- VZn2 [I4/mmm]: r²SCAN volume 13.8 Å^3/atom
- Zr6AlGe [F4132, No. 210]: r²SCAN volume 20.9 Å^3/atom